Calculated properties

Calculations on an MFM capacitor at V = 0 (film: Pca21 ZrO2 (001), both electrodes: TiN (111) with Ti termination) (8 cation planes thick, rock-salt TiN strained to fit the film, abrupt single-domain model, polarization counted from cubic fluorite, with 1/2 O removed and 1/2 N added for each outermost cation at its top interface, polarized away from the top interface) with r²SCAN+rVV10 (remark: the same calculation in HSE06 missed its lab check; a band edge is near the Fermi level in r2SCAN+rVV10, so carriers may spill into the film; electrons in the film probably pin an interface's barrier) yield a conduction-band offset from the electrode Fermi level (P away from the interface) of 0.96 eV, a Schottky barrier for electrons Φ_Bn (P toward the contact) of 0.24 eV, a hole Schottky barrier height with polarization pointing away from the interface of 3.47 eV and a p-type SBH (polarization into the interface) of 4.19 eV. With RPBE on r²SCAN+rVV10 geometries, we obtain for a short-circuited Pt(111)/wurtzite AlN(0001)/Pt(111) capacitor (8 cation planes thick, fcc Pt strained to fit the film, abrupt single-domain model, with 1/3 N added for each outermost cation at its top interface, polarized away from the top interface) (remark: the same calculation in HSE06 missed its lab check; an electrode reconstructed) a conduction-band offset from the electrode Fermi level (P away from the interface) of 2.20 eV, a Schottky barrier for electrons Φ_Bn (P toward the contact) of 3.07 eV, a hole Schottky barrier height with polarization pointing away from the interface of 2.16 eV and a p-type SBH (polarization into the interface) of 1.30 eV.